crystal & system & functional & remark & reaction barrier referenced to the separately adsorbed reactants [eV] \\
\hline
reaction Ir(EtCp)(cod)* + O* → Ir(cyclo[C(CH2CH2)CHCHCHCH])(cod)* + OH* on Ir(100) & cod: 1,5-cyclooctadiene & RPBE//rev-vdW-DF2 & a lower path, on which other bonds change too, may exist & 1.35 \\
Pt(C2H5)F5* + H* → PtF5* + C2H6* step on the (111) surface of Pt & - & RPBE//rev-vdW-DF2 & only an estimate, as no saddle converged & 1.83 \\
the reaction Rh(MeCp)(chd)* + O* → Rh(chd)* + cyclo[C(CH3)(O)CHCHCHCH]* on Rh(211) precovered with 7.9 O per nm² & 1.78 nm² cell, chd: 1,3-cyclohexadiene & RPBE//rev-vdW-DF2 & the layer rearranges into a higher form than its reference, and a lower one may exist; an adsorbate's ring lies on the surface, and has nearly left its metal; the barrier may be too high, as the path starts above the reactants' lowest state; the barrier may be too low, as DFT didn't follow the whole path; DFT didn't follow the whole path & 2.26 \\
the reaction Ru(cymene)(chd)* + O* → Ru(chd)* + cyclo[C(CH(CH3)2)CHCHC(CH3)(O)CHCH]* on Ru(10-15) precovered with 5.9 O per nm² & 1.69 nm² cell, chd: 1,3-cyclohexadiene, cymene: p-cymene & optB88-vdW//rev-vdW-DF2 & the same calculation in rev-vdW-DF2 missed its lab check on clean surfaces' barriers; the layer rearranges into a higher form than its reference, and a lower one may exist; an adsorbate's ring lies on the surface, and has nearly left its metal; an adsorbed state may be short-lived; it may split as it lands; the search may have missed a lower arrangement of the layer; an earlier saddle may be higher & 1.94 \\